Crystal	Symmetry	Functional	Real part of the dielectric function at 633 nm	Imaginary part of the dielectric function at 633 nm
palladium bismuth selenide Pd6BiSe	R-3m	DFT (r2SCAN)	0.32	20
Pd2PtZn3 intermetallic	P4/mmm	DFT (r2SCAN)	-5.3	12
nickel palladium phosphide NiPdP	P4/nmm	DFT (r2SCAN)	0.98	9.4
B2 VRu	Pm-3m	DFT (r2SCAN)	7.6	33
Sc3Ru	Pnma	DFT (r2SCAN)	3.2	18
magnesium gallium germanide Mg6Ga5Ge	Cmmm	DFT (r2SCAN)	-16	8.5
CaAuZn2	Cmcm	DFT (r2SCAN)	-16	14
Au5 Sb1 Si1	P4/mmm	DFT (r2SCAN)	-7.7	33
palladium arsenide PdAs	P6_3/mmc	DFT (r2SCAN)	-15	13
bismuth sulfide Bi3S4	R-3m	r²SCAN+rVV10	13	4.1
BaMgAuAl2	Imm2	DFT (r2SCAN)	-3.8	23
CaRh2GaSn intermetallic	P4/nmm	DFT (r2SCAN)	-3.2	16
gallium zirconium selenide GaZr4Se8	R-3m	r²SCAN+rVV10	13	8.8
B2 Nb5 S2	Cmce	DFT (r2SCAN)	2.8	20
SrVCoAs2	I-4m2	DFT (r2SCAN)	7.9	10
BaPt2InSn intermetallic	P2_1/m	DFT (r2SCAN)	-7.6	17